Calculated properties

crystal, space group, case, theory, remark, result, expt.
α-MoO3, Pnma, -, HISS, -, calculated largest E_g near the Fermi energy 3.659 eV; calculated energy separation between the highest filled and lowest empty states 3.659 eV, band gap 2.9 eV (crystalline)
Mg2AsPO7, Cm, "neutral O vacancy (site 2 of 5), 55-atom cell", r2SCAN, -, calculated largest E_g near the Fermi energy 4.630 eV; calculated energy separation between the highest filled and lowest empty states 4.630 eV, -
monoclinic ordered Mg0.5Hg0.5Te, C2/c, "As substitutional on Te (As(Te)), 1 in 16", PBEsol, "doubtful: the cells may differ in a second way, such as a distortion that only some of them made, so their differences needn't come from the stated change", calculated largest E_g near the Fermi energy 0.815 eV, -
Zn4Se3Te, Amm2, "neutral Te-on-Se antisite (site 1 of 2), 32-atom cell", DD-RSH-CAM, -, calculated largest E_g near the Fermi energy 2.255 eV; calculated energy separation between the highest filled and lowest empty states 2.255 eV, -
rhombohedral Ag3NO3Se, R3c, "P substitutional on N (P(N)), 1 in 4", M06, -, calculated largest E_g near the Fermi energy 2.527 eV; calculated energy separation between the highest filled and lowest empty states 2.527 eV, -
tetragonal AcClO, P4/nmm, "neutral missing O atom (V(O)), 24-atom cell", DD-RSH-CAM, -, calculated largest E_g near the Fermi energy 4.572 eV; calculated energy separation between the highest filled and lowest empty states 2.343 eV, -
orthorhombic AgInO4Pt, Imma, "Hg substitutional on Ag (Hg(Ag)), 1 in 4", HSE06, -, calculated largest E_g near the Fermi energy 1.063 eV; calculated energy separation between the highest filled and lowest empty states 0.000 eV, -
rhombohedral Ru3Si2Ta2, R3m, "neutral Si-on-Ru antisite (Si(Ru)) (site 1 of 3), 28-atom cell", PBEsol, "doubtful: the moment doesn't fit the electron count, so bands are partly filled on this k-mesh", calculated largest E_g near the Fermi energy 0.264 eV; calculated energy separation between the highest filled and lowest empty states 0.000 eV, -
tetragonal HfO3Sr, -, "Au substitutional on Hf (Au(Hf)), 1 in 8", TM, -, calculated largest E_g near the Fermi energy 2.012 eV; calculated energy separation between the highest filled and lowest empty states 0.000 eV, "undoped HfO3Sr (cubic perovskite, Pm-3m): band gap 6.1 eV"
triclinic Ga3N5Sr3, P-1, "P substitutional on N (P(N)) (site 2 of 5), 1 in 20", LDA, -, calculated largest E_g near the Fermi energy 1.381 eV; calculated energy separation between the highest filled and lowest empty states 1.381 eV, -
trigonal ordered Mg0.125Cd0.875Se0.5Te0.5, P3m1, "neutral Se-on-Te antisite (Se(Te)) (site 1 of 4), 48-atom cell", HSE06, -, calculated largest E_g near the Fermi energy 1.139 eV; calculated energy separation between the highest filled and lowest empty states 1.139 eV, -
hexagonal AgAs2CuSr2, P-6m2, -, HSE12, -, calculated largest E_g near the Fermi energy 0.897 eV; calculated energy separation between the highest filled and lowest empty states 0.897 eV, -